Computed values

Within r²SCAN+rVV10, rubidium vanadium antimonide (RbV3Sb5) in P6/mmm is found to have a magnetisation of 0.024 T and a spin polarisation at Fermi level of 34 %.

magnesium nickel fluoride (MgNi3F8) in R-3m was studied in r²SCAN+U+rVV10, where its magnetisation equals 0.52 T.

Within DFT-r2SCAN, the Fe-Ir compound Fe5Ir in Cmmm is found to have a magnetisation of 2.30 T and a spin polarisation at Fermi level of -40 %.

Within DFT-r2SCAN, CePa3O8 in R-3m is found to have a magnetisation of 0.21 T and a spin polarisation at Fermi level of 98 %.

the Fe-Ni-Pd-Pt compound Fe2Ni2PdPt2 in C2/m was studied in DFT-r2SCAN, where its magnetisation equals 1.12 T and its spin polarisation at Fermi level equals -70 %.

strontium cobalt phosphide (Sr2Co12P7) in P-6 was studied in DFT-r2SCAN, where its magnetisation equals 0.36 T and its spin polarisation at Fermi level equals 25 %.

As measured, Ni (fcc, Fm-3m) has a saturation magnetisation of 0.641 T (0 K, bulk). Within DFT-r2SCAN, Ni in R-3m is found to have a magnetisation of 0.81 T and a spin polarisation at Fermi level of -67 %.

chromium tin fluoride (CrSn2F11) in Iba2 was studied in r²SCAN+U, where its magnetisation equals 0.21 T.